Simulation summary

Formula & Symmetry & System & Method & Remark & Result \\
\hline
Ta2N & P-31m & Ru migration by the vacancy mechanism, on Ta's site, paired with a vacancy of Ta & RPBE on r2SCAN geometries & not checked against measurements & binding energy of the solute–vacancy pair (positive values mean binding) 0.57 eV \\
amorphous indium gallium oxide (In:Ga = 2:1 in atomic ratio) with interstitial hydrogen & - & independent structural model 2 with 180 atoms & r2SCAN & a learned potential made the glass; the activation energy is too high, to judge by measurements & long-range migration barrier from the lowest-energy site, charge state +1 1.26 eV \\
Cu2O(100) model of the Cu native oxide, with 5.6 bridging OH sites per nm² & - & reaction CoCp2 → C10H9Co* + H* (by C-H scission; CoCp2 = bis(cyclopentadienyl)cobalt), at a gas pressure of 10 Pa, in a 1.43 nm² simulation cell & transition-state theory on r2SCAN+rVV10 & this method missed its lab check on sticking probabilities; a by-product's leaving isn't counted; a higher saddle may lie on the way; the product can fall back, so it assumes a further step that takes 1 s; with estimated vibrations & base-10 logarithm of the per-site net rate in s⁻¹ at 150 °C, assuming no competing reactions -6.7; base-10 logarithm of the per-site net rate in s⁻¹ at 250 °C, assuming no competing reactions -5.8; base-10 logarithm of the per-site net rate in s⁻¹ at 350 °C, assuming no competing reactions -6.6; base-10 logarithm of the per-site net rate in s⁻¹ at 450 °C, assuming no competing reactions -7.6 \\
3C-SiC & F-43m & Mn on C's site, with the pure elements as reservoirs & r2SCAN with HSE06 band edges & not checked against measurements & defect formation energy with EF halfway between the VBM and CBM 4.71 eV; preferred defect charge q with the electron chemical potential at mid-gap 2 e \\
the gas-phase dissociative electron attachment e⁻ + SiBr(OMe)2 → Si(OMe)2 + Br⁻ & - & - & B2GP-PLYP-D3(BJ)//ωB97X-D3(BJ) & not checked against measurements & thermochemical threshold Eth(0 K) -1.17 eV \\
Heusler YAu2In & Fm-3m & r2SCAN structure & r2SCAN + Boltzmann transport with a constant mean free path & not checked against measurements & orbital MR (B ⊥ I, Bλ = 100 T nm, three-axis average) 1.6 %; orbital MR (B ⊥ I, Bλ = 1000 T nm, three-axis average) 47 %; orbital LMR at B × MFP = 100 T nm (mean of three axes) 1.1 %; orbital LMR at B × MFP = 1000 T nm (mean of three axes) 17 % \\
gas-phase reaction CH3CCC(CH3)O → CH3C(O)CCCH2 + H & - & - & r2SCAN-D4//PBE0-D3(BJ) & not checked against measurements & reaction enthalpy ΔrH at T = 298 K 345.4 kJ mol⁻¹ \\
polar orthorhombic (Pca21) ZrO2 with La on 6.25% of the cation sites, Ti on 3.12% of the cation sites and compensating vacancies on 1.56% of the O sites & - & stress-free, one quasi-random Zr29La2TiO63 cell, uniform polarization reversal through the tetragonal structure & LDA & the same calculation in r2SCAN+rVV10 missed its lab check; real films switch at far lower fields & intrinsic coercive field for forward switching, from the steepest slope of the energy path 8.5 MV/cm; intrinsic coercive field from max. dE/dP along the path, backward switching 10.2 MV/cm \\